Calculated properties

Q: What does DFT (PBE) give for HfZrTi2Si8 [C222]?
A: The ΔHf is -0.5 eV per atom.

Task: estimate the DFT (PBE) result for intermetallic ZrTaAl₂ [P4/mmm].
Answer: ΔHf -0.3 eV per atom

Task: estimate the DFT (PBE) result for CrMoCN [R3m].
Answer: ΔHf -0.1 eV per atom

Task: estimate the MACE-MPA-0 (machine-learned potential) result for Mg2CdZn2S5 [Imm2].
Answer: ΔHf -1.0 eV per atom

Q: What does revTPSS give for the zirconium tungsten molybdenum nitride ZrWMo₂N₄ [P-3m1] (remark: doubtful: it includes the strain energy of another functional's geometry)?
A: The ΔHf is -0.6 eV per atom.

Q: What does DFT (PBEsol) give for the iridium tungsten oxide IrWO₅ [Amm2]?
A: The ΔHf is -1.4 eV per atom.

Task: estimate the optB88-vdW result for In₂TeSe [R3m].
Answer: ΔHf -0.4 eV per atom

Q: What does WC give for Cd₅S₄Se [Cm]?
A: The ΔHf is -0.6 eV per atom.